DFT results

crystal	space group	case	method	result
Ag₃AuSn₂ intermetallic	P-3m1, #164	on the lattice of Pd3AuSn2	DFT (r2SCAN)	computed band gap 0.00 eV
barium gold silicide (BaAu₃Si)	I4mm, #107	-	r2SCAN+SOC	density of electronic states g(E) within roughly 0.2 eV on either side of the Fermi level 0.389 states/eV per atom
Fe₂Cu₃ intermetallic	I4/mmm, #139	-	BLYP	total magnetic moment per atom 1.07 μB/atom
CaBiO₂Cl	P2₁/m, #11	-	DFT (r2SCAN)	volume 19.8 Å^3/atom